First-principles data

- amorphous HfO2 with 6.7 OH per nm², reaction O-[C3H9Si]* + InCp → O-In* + [C3H9Si]C5H5 (InCp = (cyclopentadienyl)indium) at a full inhibitor layer of (dimethylamino)trimethylsilane (bound by SiMe3(NMe2) + H* → SiC3H9* + C2H7N; 2.5 per nm²), less one molecule per cell,, 1.19 nm² cell: rev-vdW-DF2//r2SCAN+rVV10 (remark: not checked against measurements; one patch of a glass that a learned potential made) ΔE‡ relative to the separated reactants 1.96 eV, activation barrier from the adsorbed state 2.57 eV, ΔE_rxn (separated reactants → adsorbed products) 0.96 eV, reaction energy between isolated reactants and isolated products 1.42 eV